DFT results

Crystal  Symmetry  Case  Theory  WF [eV]  observed
Sr2Cu2O5  Pbam  (100) surface, ending in half a plane of O over SrO  r2SCAN meta-GGA  6.01  -
Ba9In4  I4/m  (110) surface, ending in In over Ba  r2SCAN meta-GGA  2.37  -
NiSbS (nickel antimony sulfide)  No. 198  (210) face, terminated by 2 Sb over Ni  r2SCAN meta-GGA  4.75  -
(001) As$_3$PSe$_2$Y$_6$ surface  No. 12  terminated by a half layer of As over Y and Se  r2SCAN meta-GGA  3.42  -
Y3Mg3AgAu2  P-62m  (10-10) surface, ending in Mg over Au  r2SCAN meta-GGA  3.60  -
LaRh2Ge2  I4/mmm  (101) surface, ending in half a plane of La over Rh  r2SCAN meta-GGA  3.15  -
(100) Ga$_4$NiY surface  No. 63  terminated by Ga4NiY over Ga4NiY  r2SCAN meta-GGA  4.21  -
Cu$_2$GeS$_3$ (copper germanium sulfide)  No. 44  (011) face, terminated by a half layer of Cu over S and Ge  r2SCAN meta-GGA  4.93  -
(011) GaNi$_2$Tm$_6$ surface  No. 71  terminated by Ga over Tm  r2SCAN meta-GGA  3.47  -
Mn2TiV3(PO4)6  R3  (10-11) surface, ending in V over O and O  r2SCAN meta-GGA  5.86  -
(100) AlIr$_4$Si$_3$Sr$_2$ surface  No. 115  terminated by SrIr$_2$AlSi over SrIr$_2$Si$_2$  r2SCAN meta-GGA  3.71  -
(11-21) BFeV surface  No. 189  terminated by 2 B over 2 V  r2SCAN meta-GGA  4.70  -
Ba5Bi3O  I4/mcm  (001) surface, ending in 1.5 Ba (out of 2 Ba) over BiO  r2SCAN+rVV10  2.34  -
MnFe3Si8  P4/mmm  (104) surface, ending in 4 Si over MnFe3  r2SCAN meta-GGA  4.49  -
(410) MgSi$_2$Sr surface  No. 62  terminated by Si over Si and 2 Si  r2SCAN meta-GGA  3.74  -
Nb6Sn5  Immm  (013) surface, ending in 2 Sn over Nb  r2SCAN meta-GGA  4.46  -
(001) LaRhSn$_2$ surface  No. 63  terminated by LaSn$_2$ over Sn  r2SCAN meta-GGA  3.80  -
(10-10) Ge$_4$Ir surface  No. 152  terminated by Ge over Ir  r2SCAN meta-GGA  4.60  -
(11-20) Ag$_4$BaMg$_6$ surface  No. 187  terminated by Mg$_2$Ag over BaMg$_2$Ag$_2$  r2SCAN meta-GGA  3.39  -
(101) LiPd$_2$Tl surface  No. 139  terminated by Li over Pd  r2SCAN meta-GGA  2.80  -
(110) B$_2$FeNb$_2$ surface  No. 127  terminated by Nb over 2 Fe  r2SCAN meta-GGA  4.22  -
(100) AsPd$_5$Sb surface  No. 123  terminated by a half layer of Pd$_2$Sb over Pd$_3$As  r2SCAN meta-GGA  4.46  -
(100) Cu$_4$NiSc$_5$ surface  No. 123  terminated by 5 Sc over NiCu$_4$  r2SCAN meta-GGA  3.43  -
TiW3  Fm-3m  (100) surface, ending in TiW over 2 W  r2SCAN meta-GGA  3.83  -
(10-10) Mg$_{17}$Sr$_2$ surface  No. 194  terminated by a half layer of Mg over 2 Mg  r2SCAN meta-GGA  3.47  -
Zr4CN  I41md  (110) surface, ending in 2 Zr over CN  r2SCAN meta-GGA  3.14  -
Ir (iridium)  No. 194  (10-11) face, terminated by a half layer of Ir over Ir and Ir  r2SCAN meta-GGA  5.42  Ir (fcc, Fm-3m): work function 5.27 eV
(110) L12 trititanium aluminide surface  No. 221  terminated by TiAl over 2 Ti  r2SCAN meta-GGA  3.78  -
(001) Al$_2$BaGe$_2$ surface  No. 139  terminated by a half layer of Ba over Ge  r2SCAN meta-GGA  1.42  -
(0001) Al$_4$Ge$_6$La$_3$ surface  No. 164  terminated by Al over Ge and La  r2SCAN meta-GGA  4.23  -
(0001) WC-type zirconium monotelluride surface  -  terminated by a half layer of Te over Zr  r2SCAN meta-GGA  4.62  -
Y3IrO6  R-3  (14-50) surface, ending in YO2 over YIrO2  r2SCAN meta-GGA  3.61  -